{"compound": "5-coordinated surface site of ScF3 (100)", "system": "ligand transfer F* + SiCl2(CH3)2 → Cl* + SiFCl(CH3)2, which hands Cl to a top Sc atom (originally bonded to 5 F), periodic surface cell, 1.62 nm² in area", "method": "r²SCAN+rVV10", "length of the new Cl-Sc bond in the product [Å]": 2.66}